First-principles data

[optB88-vdW//rev-vdW-DF2] the reaction Mo(CH2CHCH2)Cp(CO)2* → MoCp(CO)2* + CH2CHCH2* on Mo(110) precovered with 4.6 O per nm², 1.75 nm² cell (remark: the same calculation in rev-vdW-DF2 missed its lab check on clean surfaces' barriers; any barrier to entering the layer is left out): transition-state level on the energy profile, with the gas-phase reactant as zero = -4.04 eV